Computed values

When Mo4S2AsTe5 (Cm, no. 8) (mid pair) is calculated with r²SCAN+rVV10 (remark: doubtful: the moment doesn't fit the electron count, so bands are partly filled on this k-mesh), the net spin moment of the cell is 0.997 μB and the largest spin moment on one atom is 0.163 μB. When Ca substituting for Sc in ScIn3O6 (R3) (1 in 4) is calculated with LDA, the net spin moment of the cell is 0.975 μB and the largest spin moment on one atom is 0.080 μB. We ran PBE+D3(BJ) on the point defect V_Cl× (next to 3 K and 3 Na) in potassium sodium chloride K2NaCl3 (P-3m1, no. 164) (-1.2% biaxial strain in the (0001) plane (cubic {111}), 24-atom supercell) and found that its net spin moment of the cell is 0.933 μB and its largest spin moment on one atom is 0.011 μB. We ran PBE+D3(BJ) on the point defect Br_Se (next to 3 W) in Mo3WS6Se2 (P3m1, no. 156) (on 1 of 6 sublattice sites) (remark: doubtful) and found that its net spin moment of the cell is 0.097 μB and its largest spin moment on one atom is 0.015 μB. When a neutral As-on-In antisite (site 3 of 4) in In4AlAs5 (Cm) (30-atom cell) is calculated with GGA-PBE (remark: doubtful), the net spin moment of the cell is 0.222 μB and the largest spin moment on one atom is 0.025 μB. We ran r²SCAN+D3(BJ)-ATM on the point defect V_Hf× in hafnium zirconium titanium oxide HfZr2TiO8 (I-4, no. 82) (supercell of 48 atoms) and found that its net spin moment of the cell is 4 μB and its largest spin moment on one atom is 0.743 μB. We ran revTPSS on the point defect V_Cd× (4-fold site) in Cd2PI (P3m1, no. 156) (supercell of 36 atoms) (remark: doubtful: the moment doesn't fit the electron count, so bands are partly filled on this k-mesh) and found that its net spin moment of the cell is 1 μB and its largest spin moment on one atom is 0.372 μB. When the point defect V_Al× in AlIn2NP2 (P3m1, no. 156) (supercell of 24 atoms) is calculated with GGA-PBEsol (remark: doubtful), the net spin moment of the cell is 0.012 μB and the largest spin moment on one atom is 0.001 μB. When the point defect V_Cd× in a sheet of cadmium chloride (supercell of 36 atoms) is calculated with HSEsol, the net spin moment of the cell is 2 μB and the largest spin moment on one atom is 0.185 μB. When a neutral Mn vacancy in Sr2MnO4 (I4/mmm) (28-atom cell) is calculated with TPSS (remark: doubtful), the net spin moment of the cell is 0.445 μB and the largest spin moment on one atom is 2.363 μB. When the point defect Mo_Se× (site 2 of 3) in Mo3WSe3Te5 (P3m1, no. 156) (supercell of 36 atoms) is calculated with rev-vdW-DF2 (remark: doubtful: the moment doesn't fit the electron count, so bands are partly filled on this k-mesh), the net spin moment of the cell is 1.375 μB and the largest spin moment on one atom is 0.870 μB. We ran GGA-PBEsol on the point defect H_i× in lead aluminum sulfide PbAl2S4 (Cccm, no. 66) (supercell of 28 atoms) and found that its net spin moment of the cell is 1 μB and its largest spin moment on one atom is 0.109 μB. We ran GGA-PBE on the point defect V_Ca× in rocksalt calcium sulfide (supercell of 32 atoms) (remark: doubtful: the moment doesn't fit the electron count, so bands are partly filled on this k-mesh) and found that its net spin moment of the cell is 1.246 μB and its largest spin moment on one atom is 0.088 μB. We ran PBE+D3 on the point defect V_Zn× (site 4 of 5) in Zn5MgS3Se3 (P3m1, no. 156) (supercell of 36 atoms) (remark: doubtful: the moment doesn't fit the electron count, so bands are partly filled on this k-mesh) and found that its net spin moment of the cell is 0.714 μB and its largest spin moment on one atom is 0.123 μB. We ran GGA-PBEsol on the point defect Nb_Sn in strontium tin oxide Sr3Sn2O7 (Cmcm, no. 63) (on 1 of 4 sublattice sites) (remark: doubtful) and found that its net spin moment of the cell is 0.372 μB and its largest spin moment on one atom is 0.270 μB. We ran PBE+D3(BJ) on Ag substituting for Zn in ZnSnO3 (R32) (25% Ag) and found that its net spin moment of the cell is 1.031 μB and its largest spin moment on one atom is 0.393 μB. When the point defect V_Cl× (5-fold site) in Suzuki-type MgLi6Cl8 (supercell of 30 atoms) is calculated with r²SCAN, the net spin moment of the cell is 1 μB and the largest spin moment on one atom is 0.060 μB. We ran r²SCAN+rVV10 on the point defect Hf_Nb in potassium tantalum niobium oxide K2TaNbO6 (R3m, no. 160) (on 1 of 4 sublattice sites) (remark: doubtful) and found that its net spin moment of the cell is 0.333 μB and its largest spin moment on one atom is 0.029 μB. When the point defect Al_As× (site 2 of 2) in Al4SbAs3 (P-42m, no. 111) (biaxial ε∥ = +1.5% on (001), 64 atoms/cell) is calculated with HSE06 (remark: doubtful), the net spin moment of the cell is 2 μB. When the point defect Li_Zn× in lithium zinc phosphide (F-43m, no. 216) (supercell of 24 atoms) is calculated with LDA (remark: doubtful), the net spin moment of the cell is 0.326 μB and the largest spin moment on one atom is 0.021 μB. We ran mBJ on the point defect F_i× in magnesium cadmium zinc oxide MgCdZnO3 (P21/m, no. 11) (supercell of 24 atoms) (remark: doubtful: the cell, or its vacuum, may be too small for this result) and found that its net spin moment of the cell is 1 μB and its largest spin moment on one atom is 0.474 μB. We ran GGA-PBE on the point defect Cu_Zn (site 1 of 2) in magnesium zinc oxide MgZnO2 (P3m1, no. 156) (on 1 of 8 sublattice sites) and found that its net spin moment of the cell is 1 μB and its largest spin moment on one atom is 0.564 μB. When the point defect Co_Al in tetragonal γ-lithium aluminate (on 1 of 8 sublattice sites) is calculated with WC, the net spin moment of the cell is 4 μB and the largest spin moment on one atom is 2.835 μB. We ran r²SCAN on the point defect V_Sb× in rosiaite (lead metaantimonate) (supercell of 27 atoms) (remark: doubtful) and found that its net spin moment of the cell is 0.333 μB and its largest spin moment on one atom is 0.043 μB.